{"formula": "cubic TiC", "case": "O_C, 1 out of 16", "xc": "DFT (PBEsol)", "mean density of states in a window of roughly ±0.4 eV centred on E_F [states/eV per atom]": 0.193}
{"formula": "Si4Ge3C", "sg": "P-43m, cubic", "xc": "DFT (PBEsol)", "mean density of states in a window of roughly ±0.4 eV centred on E_F [states/eV per atom]": 0.108, "G_Hill [GPa]": 63.09, "aggregate Young's modulus Y (VRH) [GPa]": 156.5, "mixing energy relative to SiGe and SiC in the F-43m structure [meV atom⁻¹]": 259.5, "Poisson's ratio (Hill)": 0.240, "Vickers hardness H_V from an empirical formula [GPa]": 9.527}
{"formula": "L12-ordered Fe3Pt", "case": "Pb_Pt, 12.5% Pb-doped", "xc": "DFT (PBEsol)", "mean density of states in a window of roughly ±0.4 eV centred on E_F [states/eV per atom]": 1.175, "spin polarization near the Fermi level [%]": -33.02, "total spin moment per cell [Bohr magnetons]": 64.24, "highest spin moment of any atom [Bohr magnetons]": 2.572}
{"formula": "Ni", "sg": "Fm-3m, cubic", "case": "neutral Ni_i, 27-atom supercell", "xc": "DFT (PBEsol)", "mean density of states in a window of roughly ±0.4 eV centred on E_F [states/eV per atom]": 1.461, "spin polarization near the Fermi level [%]": -60.83, "total spin moment per cell [Bohr magnetons]": 16.52, "highest spin moment of any atom [Bohr magnetons]": 0.728}
{"formula": "NbMoS2Se2", "sg": "P3m1, trigonal", "case": "neutral V_Se (site 1 of 4), 36-atom supercell", "xc": "rev-vdW-DF2", "mean density of states in a window of roughly ±0.4 eV centred on E_F [states/eV per atom]": 0.454}
{"formula": "Ta4WC5", "sg": "R-3m", "case": "O substituting for C (site 2 of 3), 1 in 20", "xc": "r2SCAN meta-GGA", "mean density of states in a window of roughly ±0.4 eV centred on E_F [states/eV per atom]": 0.332}
{"formula": "L12 Au3Ag", "xc": "DFT-LDA", "mean density of states in a window of roughly ±0.4 eV centred on E_F [states/eV per atom]": 0.285}
{"formula": "rock-salt HfN", "sg": "Fm-3m", "xc": "DFT (PBE)", "mean density of states in a window of roughly ±0.4 eV centred on E_F [states/eV per atom]": 0.307}
{"formula": "BaSrGe2O6", "sg": "P4/mmm, tetragonal", "case": "neutral V_Ge, 40-atom supercell", "xc": "DFT (PBE)", "remark": "doubtful", "mean density of states in a window of roughly ±0.4 eV centred on E_F [states/eV per atom]": 0.433}
{"formula": "GaAlNP", "sg": "R3m, rhombohedral", "xc": "DFT (PBEsol)", "mean density of states in a window of roughly ±0.4 eV centred on E_F [states/eV per atom]": 0.166}
{"formula": "MnNiP", "sg": "P-62m", "case": "Se substituting for P (next to 3 Mn and 6 Ni), 11.1% Se", "xc": "DFT (PBEsol)", "mean density of states in a window of roughly ±0.4 eV centred on E_F [states/eV per atom]": 0.670, "spin polarization near the Fermi level [%]": -42.98, "total spin moment per cell [Bohr magnetons]": 20.02, "highest spin moment of any atom [Bohr magnetons]": 2.221}
{"formula": "VOBr", "case": "sheet", "xc": "PBE+rVV10L+U", "remark": "doubtful: the run may have ended in a false, metastable or unconverged electronic or spin state", "mean density of states in a window of roughly ±0.4 eV centred on E_F [states/eV per atom]": 0.631, "spin polarization near the Fermi level [%]": 100}
{"formula": "NbMoS3Se", "sg": "P3m1, trigonal", "xc": "GFN1-xTB (tight binding)", "mean density of states in a window of roughly ±0.4 eV centred on E_F [states/eV per atom]": 0.524}
{"formula": "B1 YAs", "case": "neutral Y_i, 32-atom supercell", "xc": "DFT (PBEsol)", "mean density of states in a window of roughly ±0.4 eV centred on E_F [states/eV per atom]": 0.214}
{"formula": "PtNi3Al4", "sg": "P4/mmm, tetragonal", "xc": "SCAN", "mean density of states in a window of roughly ±0.4 eV centred on E_F [states/eV per atom]": 0.385}
{"formula": "NbSiC2", "sg": "P3m1, trigonal", "xc": "DFT-LDA", "mean density of states in a window of roughly ±0.4 eV centred on E_F [states/eV per atom]": 0.290}
{"formula": "tetragonal WSi2", "case": "Mo_W, -1.2% biaxial strain in the (001) plane, 1/9 doping", "xc": "DFT (PBEsol)", "mean density of states in a window of roughly ±0.4 eV centred on E_F [states/eV per atom]": 0.133}
{"formula": "NbWS2Se2", "sg": "P3m1, trigonal", "case": "neutral V_W, 24-atom supercell", "xc": "DFT (PBEsol)", "mean density of states in a window of roughly ±0.4 eV centred on E_F [states/eV per atom]": 0.657}
{"formula": "Fe3NiAsP", "sg": "Pmn2_1, orthorhombic", "xc": "WC", "mean density of states in a window of roughly ±0.4 eV centred on E_F [states/eV per atom]": 0.826, "spin polarization near the Fermi level [%]": -44.28, "highest spin moment of any atom [Bohr magnetons]": 1.629}
{"formula": "TaW2MoS8", "sg": "Pmm2, orthorhombic", "case": "Bi_W (site 1 of 2), 1 out of 4", "xc": "r2SCAN+rVV10", "mean density of states in a window of roughly ±0.4 eV centred on E_F [states/eV per atom]": 0.152}
{"formula": "WTi7N8", "sg": "P-3m1, trigonal", "xc": "SCAN", "mean density of states in a window of roughly ±0.4 eV centred on E_F [states/eV per atom]": 0.508}
{"formula": "YTi2Ga4", "sg": "I4/mmm, tetragonal", "case": "Si_Ga, 25% Si-doped", "xc": "vdW-DF-C09", "mean density of states in a window of roughly ±0.4 eV centred on E_F [states/eV per atom]": 0.686}
{"formula": "LaAg2", "sg": "Imma", "case": "Mg substituting for Ag, 1 in 16", "xc": "r2SCAN meta-GGA", "mean density of states in a window of roughly ±0.4 eV centred on E_F [states/eV per atom]": 0.761}
{"formula": "Nb4CP3", "sg": "P3m1, trigonal", "case": "neutral V_Nb (site 7 of 8), 48-atom supercell", "xc": "r2SCAN+rVV10", "mean density of states in a window of roughly ±0.4 eV centred on E_F [states/eV per atom]": 0.414}